Calculated properties

Within scalar-relativistic CCSD(T), an isolated neutral Se–Lu atom pair (lowest electronic state obtained, classical binary collision, repulsive part of the potential only, energy in the centre-of-mass frame) (remark: not checked against measurements; less sure, as one determinant describes the pair poorly) is found to have a cross section for momentum transfer at an energy of 100 eV of 4.79 Å², a cross section for momentum transfer at an energy of 300 eV of 3.03 Å² and a cross section for momentum transfer at an energy of 1000 eV of 1.70 Å².

Within ωB97M-V//ωB97X-D3(BJ), an intermediate of the gas-phase insertion MoO2Br2 + SiH2 → MoO2(SiH2Br)Br (singlet, with both the old and the new bonds) (remark: not checked against measurements) is found to have a H_rel (298 K, separated reactants as zero) of -185.2 kJ/mol.

C substituting for Si at the coincidence interface of Si-terminated NiSi2(111) with Ti-terminated TiN(111) (one solute atom per 0.88 nm², matched at 7:12 surface cells, rotated by 10.9°, TiN strained by -2.8% and -2.8%) was studied in r²SCAN (remark: not checked against measurements; an idealized interface, with no sites tried inside the TiN), where its ΔE_seg for the lowest-energy segregation site, bulk NiSi2 substitutional reference (negative = attractive) equals -2.16 eV.

interstitial H in amorphous In-Ga-Zn oxide (In:Ga:Zn = 1:4:1) (174-atom sample no. 2, Fermi level at the conduction band minimum, against ½H2) was studied in r²SCAN (remark: a learned potential made the glass; not checked against measurements), where its min. E_f over sites (charge state +1) equals -0.71 eV, its minimum formation energy across sites in the -1 charge state, excluding non-hydride configurations at -1 equals 0.75 eV and its formation energy E_f at the most favorable site for OH with two neighboring trapped electrons at charge -1 equals 0.09 eV.

A Zn atom (bonded to 4 O; 2.36 Å from the defect) at an O vacancy holding two H (charge +2; as one H on metal and a hydroxyl; the missing O was bonded to 1 Ga and 2 Zn; nearest metals Ga at 2.1 Å, Zn at 2.2 Å, Zn at 2.5 Å, Zn at 3.3 Å and Ga at 3.9 Å) in low-density amorphous InGaZnO4 (5.53 g/cm³) was studied in LAK on r2SCAN geometries (remark: such values missed their lab check; a learned potential made the glass), where its C_Q(⁶⁷Zn) equals 10.9 MHz.

gaseous Ta(allyl)Cl3 (name: (allyl)trichlorotantalum) was studied in ωB97M-V//ωB97X-D3(BJ) (remark: not checked against measurements), where its EA (adiabatic) equals 2.25 eV.

The reaction SiH4 → SiH3* + H* on amorphous HfO2 film surface with an areal OH density of 6.7/nm² (slab cell with a surface area of 1.19 nm²) was studied in optB88-vdW//r2SCAN+rVV10 (remark: not checked against measurements; one patch of a glass that a learned potential made; other bonds change too), where its reaction energy from the separated reactants to the adsorbed products equals 0.39 eV.

Co incorporated on the Zr sublattice in ordered Hf0.5Zr0.5O2 [Cmmm] was studied in r2SCAN with HSE06 band edges (remark: a further charge may be stable; the carriers may be the host's own; a charge may not be stable; this method missed its lab check), where its lowest stable defect charge state equals -3 e.

Within optB88-vdW//rev-vdW-DF2, atomic oxygen adsorbed on rhodium (211) with oxygen preadsorbed at 15.0 atoms/nm² (lateral cell area: 1.07 nm²) (remark: the same calculation in rev-vdW-DF2 missed its lab check on clean surfaces; the search may have missed a lower arrangement of the layer) is found to have a formation energy ΔEf with respect to gaseous H2O and H2 of 1.97 eV and a change in adsorption energy relative to the clean surface (positive = weaker binding) of 1.93 eV.

Within rev-vdW-DF2, BH2Br* → BHBr* + H* on Mo(110) (remark: this method missed its lab check) is found to have an activation barrier relative to the adsorbed reactant of 0.54 eV and an apparent activation energy relative to the gas-phase reactant of -2.40 eV.

The recoil ejection of F from the surface of fluorinated MgO(111), with 13.1 bridging F per nm² (PKA: outermost F with 3 F–Mg bonds to the surface, direction: outward normal, cell: 0.91 nm², temperature: 0 K) was studied in HSE06 on r2SCAN geometries (remark: not checked against measurements), where its energy cost of removing a neutral fluorine atom with all atomic positions fixed equals 7.69 eV.

Within r2SCAN+rVV10, Cr at an interstitial site in α-tin monoxide [P4/nmm] is found to have a Bader charge of the Cr atom in charge state +1 of 1.40 e.

[Fe(H2PO2)(H2O)5]²⁺(aq) (octahedral, sextet, ligand bound by 1 O; ligand, in any protonation state: hypophosphite) was studied in ωB97M-V/SMD//B3LYP-D4 with 12 explicit outer waters, where its net IAO charge on the outer-sphere waters equals 0.61 e.

Within ωB97M-V/C-PCM//B3LYP-D4, Si–N bond cleavage in Si(CH2SiH3)(OH)2-NHSiH3 (a cluster model of SiCN) by OH⁻ in aqueous solution (3 additional explicit water molecules, 1 M etchant, associative pathway, not the lowest path found) (remark: this method missed its lab check; ωB97M-V's Si-N barriers are far below those from measured etch rates) is found to have a Gibbs free energy barrier at 25 °C (largest rise from the reactants or any preceding minimum) of 74.8 kJ/mol.

An O atom (bonded to 2 In and 1 Ga; 2.92 Å from the defect) at an O vacancy holding one H (charge +1; as H on metal; the missing O was bonded to 3 In and 1 Ga; nearest metals In at 1.9 Å, In at 2.5 Å, In at 2.6 Å, Ga at 2.7 Å and Zn at 3.0 Å) in amorphous indium gallium zinc oxide with an atomic ratio of In:Ga:Zn = 1:2:1 was studied in HSE06 on r2SCAN geometries (remark: such values missed their lab check; a learned potential made the glass; includes a lasting rearrangement of the glass), where its electric quadrupole coupling constant C_Q of the O-17 nucleus equals 4.52 MHz.

gadolinium-doped ZrO2 in the polar Pca2_1 phase, Gd on 6.25% of cation sites with compensating V_O on 1.56% of O sites ((001) film with εxx = εyy = +3% in the film plane, one Zr30Gd2O63 SQS supercell, homogeneous reversal via space group Pbcm, O atoms traversing the cation planes) was studied in r2SCAN+rVV10 (remark: 4f levels left out), where its VTS per cation equals 34.49 Å^3 and its calculated Eg (at the transition state) equals 3.05 eV.